Within GW (G0W0 from PBEsol), wurtzite silicon carbide (ε_biax = -1.5% in the (10-10) plane) is found to have a theoretical band gap of 3.1 eV. In the lab, unstrained SiC (2H, P63mc) shows a band gap of 3.2 eV.